{"compound": "Ca2PtAu", "space_group": "Amm2", "system": "+2.4% uniaxial strain along [100]", "method": "r2SCAN", "lattice constant a [Å]": 4.584, "lattice constant b [Å]": 3.917, "lattice constant c [Å]": 10.69, "density [g/cm³]": 8.166, "mean distance to the nearest neighbour [Å]": 2.926, "shortest distance from Ca to its first shell of neighbours [Å]": 3.012}